DFT results

At the SevenNet-0 (machine-learned potential) level, CuSn2 [Fm-3m] (on the lattice of IrSn2) (remark: without LO-TO splitting) shows a highest Γ-point phonon frequency of 126 cm-1.

According to PBEsol, rhombohedral V2CaBa2O8 [#166] has a bulk modulus B0 of 84 GPa.

According to PBEsol, IrRu2 [I4/mmm] (on the lattice of IrPt2) has a phonon-limited basal-plane resistivity at 300 K of 13.85 μΩ·cm, an e-ph resistivity at 300 K (I ∥ c) of 16.11 μΩ·cm, an electron-phonon coupling parameter of 0.839 and a mean free path of electrons at 300 K of 3.702 nm.

At the LDA level, tetragonal InZnHf2 [#123] shows a mean density of states in a window of roughly ±0.4 eV centred on EF of 0.807 states/eV per atom.

At the r²SCAN+rVV10 level, monoclinic HfPbK2Te4 [#10] (at 1.5 GPa) shows a calculated minimum direct energy gap of 0.560 eV.

According to PET-MAD-S 1.6 (machine-learned potential), monoclinic K2N2F [#12] has an average volume per atom of 18.2 A^3/atom.

At the PBEsol level, gamma-CuI (at 2 GPa) (remark: doubtful) shows a relative volume change of -4.068 %.

According to PBEsol, RuSi2 [Fm-3m] has an average volume per atom of 14.9 A^3/atom.

According to HSE06, orthorhombic SnHgSe [#67] (+2% biaxial strain in the (001) plane) has a calculated E_gap of 0.00 eV.

At the PBEsol level, Ta2WNbC4 [Cmmm] shows an enthalpy of formation of -0.47 eV atom⁻¹.

According to LDA, monoclinic Pb2TeBr2 [#12] has a calculated E_gap of 1.53 eV.

At the PBEsol level, cubic AlPtRuMg [#216] shows an elastic stiffness constant C44 of 109.5 GPa, an unscreened plasma energy averaged over polarisation directions of 5.981 eV, a product of resistivity and electron mean free path, averaged over directions of 10.78 10⁻¹⁶ Ω m², a Hill-averaged Poisson ratio of 0.262, a speed of sound (longitudinal, polycrystalline) of 5.521 km/s and an isotropic aggregate VS of 3.134 km/s.